Computed values

reaction Rh(Me-amd)(CO)2* + H* → Rh(CO)2* + HMe-amd* on Si-terminated MnP-type RhSi(011) (axes b < a < c), HMe-amd: N,N'-dimethylacetamidine, Me-amd: N,N'-dimethylacetamidinate by rev-vdW-DF2 (remark: this method puts whole depositions too far uphill) -> ΔE_rxn (species adsorbed separately) -0.55 eV
reaction Ti(N(CH3)2)2(Cp)* → Ti(N(CH3)2)2* + (Cp)* on Al-terminated γ-TiAl(110) by RPBE//rev-vdW-DF2 (remark: this method puts whole depositions too far uphill; may include the slab's own magnetism) -> ΔE_rxn (species adsorbed separately) 0.26 eV
amorphous TiO2 with 4.1 OH/nm², reaction O-[C3H9Si]* + Ru(EtCp)2 → O-Ru(EtCp)* + [C3H9Si]EtCp (Ru(EtCp)2 = bis(ethylcyclopentadienyl)ruthenium) at a full inhibitor layer of (dimethylamino)trimethylsilane (bound by SiMe3(NMe2) + H* → SiC3H9* + C2H7N; 3.4 per nm²), 1.46 nm² supercell by r²SCAN+rVV10 (remark: not checked against measurements; one patch of a glass that a learned potential made) -> reaction energy with the products still adsorbed, referenced to the separated reactants 2.52 eV, energy of the separated products relative to the separated reactants 3.53 eV
bare molybdenum(110), reaction [C4H9S]* + HfCl4 → Cl* + [C4H9S]HfCl3 at a full inhibitor layer of butanethiol (bound by BuSH → C4H9S* + ½ H2; 5.9 per nm²), 1.54 nm² supercell by rev-vdW-DF2//r²SCAN+rVV10 (remark: not checked against measurements) -> energy of the separated products relative to the separated reactants 2.34 eV
the reaction Mo(NH2)I4* → Mo(HI)(NH)I3* on Mo/N-terminated β-Mo2N(001) by RPBE//rev-vdW-DF2 (remark: this method puts whole depositions too far uphill; the program warned about an electronic state) -> ΔE_rxn (species adsorbed separately) 1.38 eV
CH2C* → CHC* + H* on the Si-terminated (10-11) surface of hexagonal MoSi2 by r²SCAN+rVV10//rev-vdW-DF2 (remark: not checked against measurements) -> ΔE_rxn (species adsorbed separately) -0.18 eV
the reaction cyclo[C(CH2CH3)CH2CH2CH2CH]* → cyclo[C(CH2CH3)CH2CH2CHCH]* + H* on Ir(111) by r²SCAN+rVV10//rev-vdW-DF2 (remark: not checked against measurements) -> ΔE_rxn (species adsorbed separately) -0.46 eV
reaction Sc(Me-amd)Cp2* → Sc(CH3NC(CH3)NCH2)Cp2* + H* on Al/Sc-terminated Al3Sc(111), Me-amd: N,N'-dimethylacetamidinate by r²SCAN+rVV10//rev-vdW-DF2 (remark: this method puts whole depositions too far uphill) -> ΔE_rxn (species adsorbed separately) -0.19 eV